DFT results

According to PBEsol, ZrTiN2 in P4/mmm has a density of states N(E) averaged over approximately E<sub>F</sub> ± 0.2 eV of 0.405 states/eV per atom and a Fermi velocity averaged over the Fermi surface of 7.491 10⁵ m/s. According to PBE, LiNbNCl in P-6m2 (at 12 GPa) has a density of states N(E) averaged over approximately E<sub>F</sub> ± 0.2 eV of 0.479 states/eV per atom. According to revPBE, wurtzite GaBi (remark: doubtful) has a density of states N(E) averaged over approximately E<sub>F</sub> ± 0.2 eV of 0.054 states/eV per atom. At the PBE+D3(BJ) level, ZrTi<sub>2</sub>S<sub>4</sub>Se<sub>2</sub> in P3m1, trigonal (remark: doubtful) shows a density of states N(E) averaged over approximately E<sub>F</sub> ± 0.2 eV of 0.183 states/eV per atom. According to PBE, RhIrO<sub>4</sub> in Cmmm, orthorhombic (+2% equibiaxial strain in (100)) has a density of states N(E) averaged over approximately E<sub>F</sub> ± 0.2 eV of 0.558 states/eV per atom, an E<sub>strain</sub> of 14.95 meV atom⁻¹ and a mean in-plane normal stress in the tension-positive convention of 10.83 GPa. At the PBEsol level, LaIn<sub>2</sub> in Imma, orthorhombic shows a density of states N(E) averaged over approximately E<sub>F</sub> ± 0.2 eV of 0.735 states/eV per atom. According to vdW-DF-C09, full-Heusler ZrCo<sub>2</sub>Sn (remark: doubtful: the smearing may have much effect on the result) has a density of states N(E) averaged over approximately E<sub>F</sub> ± 0.2 eV of 0.582 states/eV per atom, a Fermi velocity averaged over the Fermi surface of 2.422 10⁵ m/s, a spin polarisation near the Fermi level of -11.66 % and a largest on-site spin moment of 0.904 μB. At the LDA level, Zr<sub>2</sub>VCN<sub>2</sub> in P-3m1, trigonal (remark: doubtful) shows a density of states N(E) averaged over approximately E<sub>F</sub> ± 0.2 eV of 0.454 states/eV per atom. According to PBEsol, GaBSiO in P3m1, trigonal (pressure: 10 GPa) has a density of states N(E) averaged over approximately E<sub>F</sub> ± 0.2 eV of 0.209 states/eV per atom. At the LDA level, TaWS<sub>4</sub> in P-6m2, hexagonal (-2% equibiaxial strain in (0001)) shows a density of states N(E) averaged over approximately E<sub>F</sub> ± 0.2 eV of 0.390 states/eV per atom. According to r²SCAN, TiCo<sub>2</sub>Al in P4/mmm, tetragonal has a density of states N(E) averaged over approximately E<sub>F</sub> ± 0.2 eV of 0.715 states/eV per atom and a Fermi velocity averaged over the Fermi surface of 2.795 10⁵ m/s. At the PBE level, B<sub>2</sub>NAs in R3m, rhombohedral shows a density of states N(E) averaged over approximately E<sub>F</sub> ± 0.2 eV of 0.049 states/eV per atom.